Computed values

Compound, Symmetry, System, Functional, Result, experiment
Mn8CN, Fm-3m, -, r²SCAN, ρ_calc 6.023 g/cm³; mean nearest-neighbor separation 2.154 Å; cell length a 8.007 Å; mean distance between the Mn site and its first-shell neighbors 2.555 Å, -
CaMg3O4, Pmmm, -, r²SCAN, ρ_calc 3.496 g/cm³; mean nearest-neighbor separation 2.128 Å; cell length a 3.064 Å; unit-cell edge length b 4.428 Å; unit-cell parameter c 6.197 Å; ⟨d⟩ from the Ca site to its 6 NNs 2.264 Å, -
ordered Cs0.5Rb0.5VN2, F-43m, uniaxial strain ε = -2% along [110], HSE06, ρ_calc 4.506 g/cm³; mean nearest-neighbor separation 2.175 Å; shortest center-to-vertex distance in the Cs coordination polyhedron 3.374 Å; d_max from Cs to its first coordination shell 3.585 Å; mean lateral strain ε_lat 0.643 %, -
ordered KBr0.5Cl0.5, Cmmm, -, PBEsol, ρ_calc 1.702 g/cm³; mean nearest-neighbor separation 3.046 Å; cell length a 11.82 Å; unit-cell edge length b 12.32 Å; unit-cell parameter c 5.186 Å; ⟨d⟩ from the K site to its 4 NNs 3.088 Å, -
SnTiSe4, P2221, -, r²SCAN, ρ_calc 4.373 g/cm³; mean nearest-neighbor separation 2.450 Å; cell length a 5.906 Å; unit-cell edge length b 10.54 Å; unit-cell parameter c 5.886 Å; ⟨d⟩ from the Se site to its 2 NNs 2.475 Å, -
InCuNiPd, I-4m2, -, r²SCAN, ρ_calc 10.09 g/cm³; mean nearest-neighbor separation 2.677 Å; cell length a 3.960 Å; unit-cell parameter c 7.209 Å; ⟨d⟩ from the In site to its 12 NNs 2.718 Å, -
AlInCuLiTe3S, P1, -, HSE06, ρ_calc 4.744 g/cm³; mean nearest-neighbor separation 2.470 Å; cell length a 6.006 Å; unit-cell edge length b 6.082 Å; unit-cell parameter c 7.321 Å; average distance between Te and its 4 nearest neighbours 2.698 Å, -
Ga3NiZrHf, R3m, -, r²SCAN, ρ_calc 9.356 g/cm³; mean nearest-neighbor separation 2.666 Å; average distance between Hf and its 16 nearest neighbours 3.041 Å; average distance between Zr and its 16 nearest neighbours 3.042 Å, -
PtTeO4, I-4, -, r²SCAN, ρ_calc 7.170 g/cm³; mean nearest-neighbor separation 1.891 Å; cell length a 6.434 Å; unit-cell parameter c 4.326 Å; ⟨d⟩ from the Te site to its 4 NNs 1.871 Å, -
AlRhCuNb, P4mm, -, r²SCAN, ρ_calc 8.395 g/cm³; mean nearest-neighbor separation 2.596 Å; cell length a 2.894 Å; unit-cell parameter c 6.764 Å; ⟨d⟩ from the Cu site to its 13 NNs 2.756 Å, -
tin diselenide (SnSe2), R-3m, -, r2SCAN+D3(BJ), ρ_calc 5.728 g/cm³; mean nearest-neighbor separation 2.711 Å; cell length a 3.825 Å; unit-cell parameter c 18.99 Å; d_min(Sn–any atom) 2.711 Å, "SnSe2 (trigonal, P-3m1): density = 6.01 g/cm³"
sulfur mononitride (NS), P21/c, under 3 GPa, HSE06+D3, ρ_calc 2.531 g/cm³; mean nearest-neighbor separation 1.620 Å; shortest center-to-vertex distance in the S coordination polyhedron 1.620 Å; d_max from S to its first coordination shell 1.626 Å; volume change -17.03 %, NS (P21/c) at ambient pressure: density = 2.22 g/cm³
BSiSbN4, R3, -, HSE06, ρ_calc 3.553 g/cm³; mean nearest-neighbor separation 1.552 Å; cell length a 4.837 Å; unit-cell parameter c 15.00 Å; ⟨d⟩ from the Sb site to its 4 NNs 1.950 Å, -
NiTi2B2, Cmmm, -, r²SCAN, ρ_calc 5.592 g/cm³; mean nearest-neighbor separation 2.083 Å; cell length a 2.996 Å; unit-cell edge length b 10.70 Å; unit-cell parameter c 3.263 Å; ⟨d⟩ from the Ni site to its 2 NNs 2.201 Å, -
AgKTe, P-62m, -, r²SCAN, ρ_calc 5.360 g/cm³; mean nearest-neighbor separation 3.126 Å; cell length a 7.531 Å; unit-cell parameter c 5.195 Å; average distance between Ag and its 12 nearest neighbours 3.416 Å, -
ordered Mg0.5Cd0.5PbP2, I-4, -, r²SCAN, ρ_calc 5.236 g/cm³; mean nearest-neighbor separation 2.568 Å; cell length a 5.992 Å; unit-cell parameter c 11.93 Å; ⟨d⟩ from the Pb site to its 4 NNs 2.619 Å, -
Ge2BiSbSe5, R3m, -, r2SCAN+rVV10, ρ_calc 6.166 g/cm³; mean nearest-neighbor separation 2.744 Å; cell length a 3.985 Å; unit-cell parameter c 51.17 Å; mean distance between the Se site and its first-shell neighbors 2.868 Å, -
Sc4Al3InO12, P-1, -, HSE06, ρ_calc 4.741 g/cm³; mean nearest-neighbor separation 1.932 Å; cell length a 4.982 Å; unit-cell edge length b 5.289 Å; unit-cell parameter c 7.546 Å; average distance between Al and its 6 nearest neighbours 1.925 Å, -
Ag2BrCl, Cmmm, -, PBEsol, ρ_calc 4.837 g/cm³; mean nearest-neighbor separation 2.564 Å; cell length a 9.897 Å; unit-cell edge length b 10.58 Å; unit-cell parameter c 4.344 Å; ⟨d⟩ from the Ag site to its 4 NNs 2.611 Å, -
copper (Cu), -, +1% equibiaxial strain in (110), r²SCAN, ρ_calc 9.122 g/cm³; mean nearest-neighbor separation 2.509 Å; shortest center-to-vertex distance in the Cu coordination polyhedron 2.509 Å; d_max from Cu to its first coordination shell 2.553 Å; ε_⊥ (normal to the (110) plane) -0.749 %, "unstrained Cu (fcc, Fm-3m): density = 8.9 g/cm³ (298 K)"
In2Au2MgSr, P-3m1, -, r²SCAN, ρ_calc 8.376 g/cm³; mean nearest-neighbor separation 2.917 Å; cell length a 4.711 Å; unit-cell parameter c 7.588 Å; ⟨d⟩ from the In site to its 7 NNs 2.933 Å, -
RhRuLaP2, I-4m2, -, r²SCAN, ρ_calc 7.512 g/cm³; mean nearest-neighbor separation 2.510 Å; cell length a 3.949 Å; unit-cell parameter c 11.48 Å; ⟨d⟩ from the La site to its 16 NNs 3.359 Å, -
Pb3Ge2Se2Te3, Imm2, -, r²SCAN, ρ_calc 7.100 g/cm³; mean nearest-neighbor separation 2.905 Å; cell length a 4.309 Å; unit-cell edge length b 6.220 Å; unit-cell parameter c 22.82 Å; ⟨d⟩ from the Ge site to its 6 NNs 3.091 Å, -
Zr2VIn3, R-3m, -, r²SCAN, ρ_calc 7.606 g/cm³; mean nearest-neighbor separation 2.934 Å; cell length a 5.690 Å; unit-cell parameter c 13.50 Å; ⟨d⟩ from the In site to its 6 NNs 2.825 Å, -
YKS2, P-3m1, -, r²SCAN, ρ_calc 3.035 g/cm³; mean nearest-neighbor separation 2.883 Å; cell length a 4.008 Å; unit-cell parameter c 7.555 Å; ⟨d⟩ from the Y site to its 6 NNs 2.766 Å, -
ordered BaTe0.75Se0.25, Pm-3m, -, r²SCAN, ρ_calc 4.956 g/cm³; mean nearest-neighbor separation 3.485 Å; cell length a 6.971 Å; ⟨d⟩ from the Se site to its 6 NNs 3.485 Å, -
CuInTe2, R3m, -, r²SCAN, ρ_calc 5.944 g/cm³; mean nearest-neighbor separation 2.645 Å; cell length a 4.394 Å; unit-cell parameter c 21.73 Å; d_min(Cu–any atom) 2.582 Å, "CuInTe2 (chalcopyrite, I-42d): density = 6.1 g/cm³"
ordered In1.5Al0.5NAs, C2, -, r²SCAN, ρ_calc 5.859 g/cm³; mean nearest-neighbor separation 2.159 Å; cell length a 11.62 Å; unit-cell edge length b 5.511 Å; unit-cell parameter c 5.372 Å; β (conventional cell) 115.2 deg, -
Ca2PbCl6, C2/m, -, r2SCAN+rVV10, ρ_calc 3.431 g/cm³; mean nearest-neighbor separation 2.796 Å; cell length a 15.96 Å; unit-cell edge length b 4.368 Å; unit-cell parameter c 7.049 Å; β (conventional cell) 99.89 deg, -
IrKS2, P63/mmc, -, r²SCAN, ρ_calc 6.112 g/cm³; mean nearest-neighbor separation 2.589 Å; cell length a 3.709 Å; unit-cell parameter c 13.48 Å; ⟨d⟩ from the K site to its 6 NNs 3.104 Å, -
Na2AlGaS4, I-4, -, r²SCAN, ρ_calc 2.487 g/cm³; mean nearest-neighbor separation 2.389 Å; cell length a 6.306 Å; unit-cell parameter c 9.100 Å; ⟨d⟩ from the Al site to its 4 NNs 2.255 Å, -
Ru4RhAl, P-6m2, -, r²SCAN, ρ_calc 10.86 g/cm³; mean nearest-neighbor separation 2.620 Å; cell length a 2.735 Å; unit-cell parameter c 12.61 Å; ⟨d⟩ from the Al site to its 12 NNs 2.675 Å, -